{"compound": "VNi₅", "space_group": "P4/mmm, tetragonal", "method": "r2SCAN", "remark": "without LO-TO splitting", "top zone-centre optical mode [cm⁻¹]": 295}
{"compound": "CsLiCu₂Br₄", "space_group": "I222, orthorhombic", "system": "uniaxially strained by -0.5% along [100]", "method": "PBEsol", "remark": "without LO-TO splitting", "top zone-centre optical mode [cm⁻¹]": 313}
{"compound": "BaPtBiO₆", "space_group": "P312, trigonal", "system": "uniaxially strained by -1% along [11-20]", "method": "PBEsol", "remark": "without LO-TO splitting", "top zone-centre optical mode [cm⁻¹]": 630}
{"compound": "Ca₂Mg₃La", "space_group": "P4/mmm, tetragonal", "method": "SevenNet-0 (machine-learned potential)", "remark": "without LO-TO splitting", "top zone-centre optical mode [cm⁻¹]": 171}